Simulation summary

## AuCsSe₃(001) in C2/c, thickness t = 10.6 Å
HSE06 results
valence band maximum below the vacuum level: 5.47 eV

## VMoTaO6 in P-421m, (101) surface, 8.3 Å film
PBEsol results
valence band maximum below the vacuum level: 4.81 eV

## InNa₅O₄(010) in Pmmn, thickness t = 11.4 Å
r²SCAN+rVV10 results
valence band maximum below the vacuum level: 3.82 eV

## Pt₄S₃Se₅ in Pm, free-standing 2D crystal, 2-layer slab
HSE12s results
remark: doubtful
valence band maximum below the vacuum level: 5.66 eV